Computed values

Crystal & Symmetry & Functional & Result \\
\hline
YAu2InGa & P4/nmm & r²SCAN & zz component of the Ga electric-field-gradient tensor in its principal axis system -1.29 ×10²¹ V/m²; asymmetry parameter of the electric field gradient at Ga 0.00; unsigned quadrupole coupling constant (QCC) of Ga 5.32 MHz; highest zero-field quadrupole resonance frequency of the Ga nuclei 2.66 MHz \\
rhombohedral Yb2SI2 & R-3m, rhombohedral & r2SCAN+rVV10 & zz component of the S electric-field-gradient tensor in its principal axis system -1.56 ×10²¹ V/m²; asymmetry parameter of the electric field gradient at S 0.00; unsigned quadrupole coupling constant (QCC) of S 2.61 MHz; highest zero-field quadrupole resonance frequency of the S nuclei 1.31 MHz; zz component of the I electric-field-gradient tensor in its principal axis system 6.18 ×10²¹ V/m²; asymmetry parameter of the electric field gradient at I 0.00 \\
monoclinic BiAg3F8 & P2, monoclinic & r²SCAN & zz component of the Bi electric-field-gradient tensor in its principal axis system -22.0 ×10²¹ V/m²; asymmetry parameter of the electric field gradient at Bi 0.14; unsigned quadrupole coupling constant (QCC) of Bi 225 MHz; highest zero-field quadrupole resonance frequency of the Bi nuclei 37.4 MHz \\
rhombohedral RuRb2CsCl6 & R-3m, rhombohedral & r2SCAN+rVV10 & zz component of the Cs electric-field-gradient tensor in its principal axis system -12.2 ×10²¹ V/m²; asymmetry parameter of the electric field gradient at Cs 0.04; unsigned quadrupole coupling constant (QCC) of Cs 1.01 MHz; highest zero-field quadrupole resonance frequency of the Cs nuclei 0.217 MHz \\